Q: What does MACE-MPA-0+D3(BJ) (machine-learned potential) give for rhombohedral AcBrGeMg in R-3m, rhombohedral (at 0.5 GPa) (remark: without LO-TO splitting)?
A: The highest optical phonon frequency at Γ is 262 cm-1.

Task: estimate the PET-MAD-S 1.6 (machine-learned potential) result for rhombohedral Cd$_5$Se$_4$Te in R-3m, rhombohedral.
Answer: elastic modulus C$_{44}$ 31.44 GPa, Poisson's ratio (Voigt–Reuss–Hill average) 0.295, polycrystalline longitudinal sound velocity 3.767 km/s, transverse sound velocity v$_t$ of the polycrystalline aggregate 2.031 km/s and Debye temperature (elastic) 234.2 K

Q: What does MACE-MPA-0 (machine-learned potential) give for Nb3Ir in Pm-3n (+1% biaxial strain in the (001) plane)?
A: The lowest optical phonon frequency at Γ (imaginary shown as negative) is 68.86 cm-1.

Q: What does SevenNet-l3i5 (machine-learned potential) give for trigonal Ag$_2$LaSn$_2$Sr in P-3m1, trigonal?
A: The incompressibility is 46 GPa.

Task: estimate the HISS result for tetragonal Ni$_6$SnTa in P4/mmm, tetragonal.
Answer: electronic density of states near the Fermi level (within about 0.2 eV) 0.400 states/eV per atom

Task: estimate the SevenNet-l3i5+D3(BJ) (machine-learned potential) result for rhombohedral Cd$_5$SSe$_4$ in R3m, rhombohedral.
Answer: lowest optical phonon frequency at Γ (imaginary shown as negative) 22.37 cm-1

Task: estimate the DFT (PBEsol) result for tetragonal Pd$_2$Si$_2$Yb in I4/mmm, tetragonal.
Answer: lowest optical phonon frequency at Γ (imaginary shown as negative) 97.10 cm-1

Task: estimate the AM05 result for SrCaAgSb in F-43m.
Answer: Hill-averaged shear modulus G$_H$ 24.92 GPa, E$_{VRH}$ 61.75 GPa, elastic modulus C$_{11}$ 76.17 GPa, elastic modulus C$_{12}$ 21.10 GPa, elastic modulus C$_{44}$ 23.31 GPa and Poisson's ratio (Voigt–Reuss–Hill average) 0.239